Simulation summary

[TASK on r²SCAN geometries] indium-doped silicon (Fd-3m) with a substitutional dopant concentration of 3.9×10²⁰ cm⁻³ (0.781 at.%), periodic neutral impurities, r2SCAN lattice of the undoped host, spin-orbit coupling neglected (remark: not checked against measurements): free holes per dopant = 1
[r2SCAN meta-GGA] BAs (F-43m) with Mg on 1.56% of the B sites (5.7×10²⁰ cm⁻³), periodic array of neutral dopants, at the undoped r2SCAN lattice, no spin-orbit coupling (remark: not checked against measurements): free holes per dopant = 1